Simulation summary

Formula & Symmetry & Case & Method & Remark & Result \\
\hline
gas-phase dissociation Si(vinyl)Cl3 → Si(vinyl)Cl2 + Cl & - & - & CCSD(T)//ωB97X-D3(BJ) & not checked against measurements & bond strength (BDE, 0 K) 4.75 eV \\
free pair of neutral palladium and bismuth atoms & - & lowest-lying state found, classical elastic scattering, repulsive part of the interaction, vs. relative kinetic energy & scalar-relativistic ωB97M-V & not checked against measurements & σ$_{MT}$(E = 100 eV) 5.79 Å²; σ$_{MT}$(E = 300 eV) 3.83 Å²; σ$_{MT}$(E = 1000 eV) 2.20 Å²; σ$_{MT}$(E = 3000 eV) 1.24 Å² \\
amorphous Al$_{2}$O$_{3}$ surface at a coverage of 7.2 OH per nm² & - & surface Al atom (bonded to 5 O, and to O of the adsorbate; 2.1 Å below the adsorbate-free surface's top heavy atom) beside intact adsorbed CoCp(CO)2, at a coverage of 0.90/nm² & HSE06 ΔSCF on r2SCAN+rVV10 geometries & its lab check passed, but had no case like this; one small patch, and a learned potential made the glass; the surface is metastable, as it has a lower form; its calibration, in a metal, may not carry over & Al 2p3/2 binding energy (referenced to the vacuum level of the adsorbate-free surface, calibrated to one measured line) 80.00 eV \\
free pair of neutral yttrium and thallium atoms & - & lowest-energy state found, ratio of the interatomic potential to the unscreened nuclear repulsion & scalar-relativistic r2SCAN & not checked against measurements; lacks spin-orbit coupling, which matters here & screening function at an interatomic distance of 1.8 Å 0.000487; screening function at an interatomic distance of 2 Å 0.000236; screening function at an interatomic distance of 2.2 Å 9.1e-05; screening function at an interatomic distance of 2.4 Å -2.72e-06; screening function at an interatomic distance of 2.6 Å -5.58e-05 \\
Si2N2O & Cmc21 & Sb on Si's site, charge 0, spin 1/2, about C1 symmetry, nucleus: N with 2 Si at 1.71 to 1.72 Å and 1 Sb at 2.02 Å, 2.02 Å from the atom with the most spin & hybrid DFT (HSE06) & - & isotropic hyperfine parameter A$_{iso}$ of ¹⁴N 7.31 MHz; b(¹⁴N) in A∥ = a + 2b 1.04 MHz; C$_{Q}$(¹⁴N) -2.85 MHz; EFG asymmetry parameter η 0.52; Voronoi spin population of the atom 0.017 electrons; integrated s spin density inside the atomic PAW sphere 0.002 electrons \\
Si$_{3}$N$_{4}$ & - & N knock-on, β phase of Si$_{3}$N$_{4}$, site on a 3-fold axis coordinated by 3 Si, 182 atoms, T = 0 K, one 14.3 eV knock-on event directed about 3° from [$\bar{1}$010] and at 50° to a bond vector from the site, aimed 1.3 Å wide of the Si atom 1.1 Å ahead & r2SCAN molecular dynamics & - & displacement of the primary knock-on atom from its lattice site at 2.43 fs 0.34 Å; displacement of the primary knock-on atom from its lattice site at 4.18 fs 0.55 Å; displacement of the primary knock-on atom from its lattice site at 5.13 fs 0.66 Å; displacement of the primary knock-on atom from its lattice site at 8.36 fs 0.98 Å; displacement of the primary knock-on atom from its lattice site at 12.24 fs 1.29 Å; displacement of the primary knock-on atom from its lattice site at 17.06 fs 1.61 Å \\
the gas-phase dissociative electron attachment e⁻ + HfCl3(StBu) → HfCl3⁻ + StBu & - & - & B2GP-PLYP-D3(BJ)//ωB97X-D3(BJ) & not checked against measurements & E$_{th}$ (thermochemical, 0 K) 2.76 eV \\
amorphous SiO$_{2}$ surface at a coverage of 4.1 OH per nm² & - & N atom (in C12H34N4Zr; bonded to H, 2 C and Zr; donating an H bond to O) of reacted Zr(NEtMe)4 (turned into C12H34N4Zr (with H2 from the slab, on O)), at a coverage of 0.69/nm² & r2SCAN ΔSCF on r2SCAN+rVV10 geometries & not checked against measurements; one small patch, and a learned potential made the glass; the surface is metastable, as it has a lower form; other products may be lower & N 1s core-level shift (CLS) referenced to N bonded to 2 C and Zr in a free Zr(NMeEt)4 molecule 2.50 eV; initial-state part of the N 1s shift (relative to N bonded to 2 C and Zr in gaseous Zr(NEtMe)4) 2.53 eV; final-state (screening) part of the N 1s shift (relative to N bonded to 2 C and Zr in gaseous Zr(NEtMe)4) -0.03 eV \\
RhAl & Pm-3m & free-standing 0.57 nm diameter [110] nanowire, 8 atoms per repeat, as Al4Rh4, 300 K, current along the wire & PBEsol + non-self-consistent spin-orbit coupling on rescaled r2SCAN geometries & not checked against measurements & ballistic conductance G$_{b}$ 2.95 G₀; area-normalized ballistic conductance 0.916 ×10¹⁵ S/m²; ballistic conductance per area normalized to the bulk value 2.17; conductivity normalised by its bulk value at the same constant τ 1.72 \\
Si–N hydrolysis at Si(NH$_{2}$)$_{2}$-NH in cyclic Si(NH$_{2}$)$_{2}$NH(SiH$_{2}$NH) (silicon nitride cluster model, aq, H$_{3}$PO$_{4}$-assisted) & - & extra explicit waters: 3, etchant: 1 M, mechanism: associative & ωB97M-V/SMD//B3LYP-D4 & this method missed its lab check & electronic energy ΔE of the prereaction complex referenced to the free reactants -66.3 kJ mol⁻¹; ΔE$_{elec}$ of TS1 (Si-O formation) vs. separated reactants -67.1 kJ mol⁻¹; electronic energy of intermediate 1 (adduct) referenced to the infinitely separated reactants -108.5 kJ mol⁻¹; ΔE(TS2, 2 H transfers) relative to separated reactants -96.0 kJ mol⁻¹; E$_{elec}$ rel. to isolated reactants (2nd intermediate, adduct) -166.9 kJ mol⁻¹; E$_{rel}$ of TS3 (2 H transfers, electronic energy, zero at isolated reactants) -130.8 kJ mol⁻¹ \\
third transition state in the aqueous cleavage of the Si-Si bond of SiH2(OH)-Si(OH)3 (a cluster model of silicon) by HF2⁻ & - & 3 further explicit waters, etchant at 1 mol/L, associative path; at this point: Si-Si breaks & B3LYP-D4/C-PCM & - & Si-Si bond distance (bond to the leaving group) 3.367 Å; abs(ν$_{imag}$) 47 cm⁻¹ \\
adsorbate-free Mo(110) & - & W atom (bonded to 6 F, and to Mo of the surface) of intact adsorbed WF6, at a coverage of 0.89/nm² & PBEsol ΔSCF on r2SCAN+rVV10 geometries & not checked against measurements; partly dissociated, with a bond stretched by over 18%; at best metastable, as a reacted form is lower; less sure for a transition metal in a compound & W 4f7/2 binding energy shift relative to W bonded to 6 F in gas-phase WF$_{6}$, with the work function of the adsorbate-free surface added -7.05 eV \\